AgCu2TaTe4 (P-42m); hybrid DFT (HSE06); calculated E$_{g}$: 1.67 eV
NaErF4 (P3); hybrid DFT (HSE06) (remark: 4f levels left out); calculated E$_{g}$: 9.74 eV
B$_{9}$C$_{2}$N$_{9}$ (P1, #1); hybrid DFT (HSE06); calculated E$_{g}$: 3.52 eV
BeSc$_{2}$S$_{4}$ (Fd$\bar{3}$m, #227); hybrid DFT (HSE06); calculated E$_{g}$: 1.44 eV
La9Sc7O24 (P-1); hybrid DFT (HSE06); calculated E$_{g}$: 5.62 eV
Re$_{2}$IrAl$_{2}$ (I4/mmm, #139); DFT (r2SCAN); calculated E$_{g}$: 0.00 eV
CZTS (Pmn2$_{1}$, #31); hybrid DFT (HSE06); calculated E$_{g}$: 1.34 eV
Lu$_{6}$C$_{2}$O$_{2}$N (C2/m, #12); DFT (r2SCAN); calculated E$_{g}$: 0.00 eV